- the reaction Ru(acac)2(CO)2* → Ru(CH3C(O)CHC(CH2)O)(acac)(CO)2* + H* on Ru(0001) precovered with 5.7 CO per nm², 1.59 nm² cell, acac: acetylacetonate: RPBE//rev-vdW-DF2 transition-state destabilization relative to the clean surface, both energies referenced to the gas (positive = less stable) 1.49 eV